Calculated properties

SrMg2F6 [P-31m]; r2SCAN+U, scaled to measurement; Mn²⁺ emission energy (r2SCAN+U) 2.00 eV
orthorhombic Dy3Co3Cu [No. 63]; DFT (r2SCAN); bulk elastic modulus 90 GPa